Calculated properties

Au substituting for Ni (Au_Ni) in Hf2ZrNi intermetallic (#123) (1 of 8 replaced) was studied in r2SCAN, where its energy of substitution equals -0.10 eV.
Ti substituting for Fe in KFeSe2 (C2/c) (1 in 8) was studied in PBEsol, where its energy of substitution equals -1.95 eV.
Within PBEsol, In substituting for Ga (site 2 of 2) in Sc5Ga3N8 (P2/m) (1 in 6) is found to have an energy of substitution of 0.91 eV.
Within HSE06, Zn substituting for In (Zn_In) in LaNiIn intermetallic (#157) (1 of 9 replaced) is found to have an energy of substitution of 0.55 eV.
Ga substituting for Cd (Ga_Cd) in H2Cd2SO6 (#15) (1 of 8 replaced) was studied in HSE06, where its energy of substitution equals 1.24 eV.
Ag substituting for Mg in MgLaCuZn (F-43m) (1 in 8) was studied in N12 (remark: doubtful: it includes the strain energy of another functional's geometry), where its energy of substitution equals 0.31 eV.
Within r2SCAN, P substituting for Se (next to 4 Mo) in NaMo6Se8 (R-3) (1 in 16) is found to have an energy of substitution of 0.84 eV.
P substituting for Te (P_Te) (site 2 of 2) in Pt2SSe2Te (#6) (1 of 4 replaced) was studied in rVV10, where its energy of substitution equals 0.21 eV.